## gaseous B(CH2Ph)Cl2, name: (benzyl)dichloroborane
binary-encounter-Bethe (BEB) theory on Hartree-Fock orbitals with an ωB97M-V threshold results
remark: not checked against measurements
total electron-impact ionization cross section at 70 eV: 22.2 Å²
total electron-impact ionization cross section at 100 eV: 21.5 Å²
total electron-impact ionization cross section at 200 eV: 17.0 Å²
total electron-impact ionization cross section at 500 eV: 9.90 Å²
total electron-impact ionization cross section at 1000 eV: 5.98 Å²

## non-crystalline In–Ga–Zn oxide with [In]:[Ga]:[Zn] = 2:1:2, Zn atom (bonded to 4 O at 1.90 to 2.07 Å), melt-quench model no. 4, without defects
r²SCAN results
remark: such values missed their lab check; a learned potential made the glass
quadrupole coupling C_Q of ⁶⁷Zn: -23.7 MHz
field-gradient asymmetry η: 0.32

## gas-phase reaction AlCl2(StBu) → AlCl2(SH) + Me2C=CH2
PBE0-D3(BJ) results
remark: not checked against measurements
reaction enthalpy at 298 K: 78.9 kJ/mol
reaction entropy at 298 K and 1 bar: 189 J/(mol K)

## gas-phase reaction TiCp2Cl2 → TiCp2Cl + Cl
a collision-limit estimate on CCSD(T)//PBE0-D3(BJ) results
remark: not checked against measurements
log10 of an upper bound on the high-pressure rate constant in s⁻¹ (200 °C): -17.5
log10 of an upper bound on the high-pressure rate constant in s⁻¹ (300 °C): -11.4
log10 of an upper bound on the high-pressure rate constant in s⁻¹ (400 °C): -7.1